DFT results

DFT-PBE run on Hf6ZrTiO16 in Amm2, no. 38 (remark: doubtful: it includes the strain energy of another functional's geometry) finished: energy of mixing from Hf3TiO8 and Hf3ZrO8 in the I-42m structure = 11.86 meV/atom